Computed values

compound  space group  method  average electron effective mass [m0]
S2 Se1 Y2  Immm, no. 71  TASK  0.54